Simulation summary

## BiSbTeSe2 (0001) surface (No. 160)
r²SCAN+rVV10 results
surface energy: 0.18 J/m²

## LiMgCuAl (F-43m), (111) surface
r²SCAN results
surface energy: 1.01 J/m²

## AgCu2SbSe4 (1 1 0) surface (No. 121)
r²SCAN+rVV10 results
surface energy: 0.43 J/m²

## ZrTa2C2 (1 0 3) surface (No. 71)
r²SCAN+rVV10 results
surface energy: 2.48 J/m²

## GdO (Fm-3m), (100) surface
r²SCAN results
surface energy: 0.96 J/m²

## Zr2Co2In (P4/mbm), (211) surface
r²SCAN results
surface energy: 1.88 J/m²

## Ga2GeI8 (2 0 1) surface (No. 12)
r²SCAN+rVV10 results
surface energy: 0.15 J/m²

## Nb12InSn3 (0 1 3) surface (No. 47)
GGA-PBEsol results
surface energy: 2.21 J/m²

## Ho2Au2In (P4/mbm), (211) surface
r²SCAN results
surface energy: 1.14 J/m²

## Ca2InPN4 (0 1 0) surface (No. 31)
LDA results
surface energy: 1.14 J/m²

## V3Mn2Ru (1 1 1) surface (No. 123)
r²SCAN results
surface energy: 2.58 J/m²

## Ta4MoFe (1 1 1) surface (No. 123)
r²SCAN results
surface energy: 2.96 J/m²

## Mg8Cd8Te3Se12S (0 1 1) surface (No. 5)
r²SCAN results
surface energy: 0.41 J/m²

## Ho3AlC3 (1 0 0) surface (No. 62)
r²SCAN+D4 results
surface energy: 1.27 J/m²

## PaSbO5 (1 0 -2) surface (No. 15)
r²SCAN results
surface energy: 1.13 J/m²

## antifluorite Ca2Sn (1 1 1) surface
r²SCAN+rVV10 results
surface energy: 0.57 J/m²

## LiCu7Ga8O16 (1 3 0) surface (No. 12)
r²SCAN results
surface energy: 0.98 J/m²

## Sr2W2N5 (C2/m), (20-1) surface
r²SCAN results
remark: perhaps lowered by a distortion
surface energy: 0.87 J/m²

## NaCdGeAs2 (1 1 0) surface (No. 2)
r²SCAN results
surface energy: 0.32 J/m²

## ordered Hf0.25Zr0.75 (0001) surface (No. 194)
r²SCAN results
surface energy: 1.81 J/m²

## Hf14ZrOsO32 (P1), (11-3) surface
r²SCAN results
surface energy: 1.24 J/m²

## Ti5Al2Sn (Fmmm), (311) surface
r²SCAN results
surface energy: 1.83 J/m²

## TbMgGa3 (1 0 3) surface (No. 119)
r²SCAN results
surface energy: 0.81 J/m²

## Lu5Si3C (P63/mcm), (20-21) surface
r²SCAN results
surface energy: 1.41 J/m²

## FeRh6B3 (Cm), (110) surface
r²SCAN results
surface energy: 2.10 J/m²

## Y2Co2O7 (1 1 1) surface (No. 227)
r²SCAN results
remark: may be polar
surface energy: 1.16 J/m²

## HfZr2Rh3 (0 0 1) surface (No. 71)
r²SCAN+rVV10 results
surface energy: 1.88 J/m²

## Mg2In2S5 (0001) surface (No. 156)
r²SCAN+rVV10 results
surface energy: 0.30 J/m²

## W2O5 (1 0 0) surface (No. 65)
r²SCAN results
surface energy: 0.93 J/m²

## La4Zn3Bi8 (I-42m), (102) surface
r²SCAN+rVV10 results
surface energy: 0.77 J/m²

## YPd2Al3 (20-21) surface (No. 191)
r²SCAN results
surface energy: 1.61 J/m²

## Ca2SeS (R-3m), (10-14) surface
r²SCAN+rVV10 results
surface energy: 0.59 J/m²